Crystal	Symmetry	Theory	Mixing enthalpy with respect to F4̄3m FeIrMnGa and F4̄3m FeIrMnAl [meV per atom]	G_VRH [GPa]	E_Hill [GPa]	Maximum zone-centre vibrational frequency of the computational cell [cm⁻¹]	Poisson's ratio νH in the Hill approximation
AlFe₄Ga₃Ir₄Mn₄	P4̄3m	PBEsol	-1.366	71.84	191.6	344.5	0.333